1. Si dangling bond (backed by three Si) with Sb in place of the Si near the interface of SiO2 on Si0.75Ge0.25(001) strained to Si, Si₀.₇₅Ge₀.₂₅ side of interface 2, d = 0.8 Å: DFT-HSE06 (remark: one site in one model; shallow levels aren't counted) stable charge across the gap of Si0.75Ge0.25 0.00 e